At the r²SCAN+rVV10 level, tetragonal HgIn2SnP4 (I-42m, tetragonal) shows a ⟨γ⟩_Wulff of 0.81 J m⁻², a Wulff area ratio A_{hkl}/A_total for the dominant form of 22 %, a Wulff shape flatness of 1.09, an equilibrium crystal shape (ECS) elongation of 1, an ECS sphericity of 0.96 and an energy of formation for a particle 5 nanometres in size of -0.015 eV per atom.